Ag2SiS3 (P21/c)
functional: r2SCAN
length of lattice vector a: 6.629 Å
b-axis lattice constant: 6.649 Å
cell length c: 13.23 Å
density: 4.390 g/cm^3
mean nearest-neighbour distance: 2.261 Å
lattice parameter β (conventional cell): 118.1 °
experiment: density = 4.3988 g/cm³ (monoclinic, calculated from X-ray cell)